DFT results

DFT-PBEsol gives Ca₃YSc₂Pt₆ in No. 5 a bulk modulus of 88 GPa.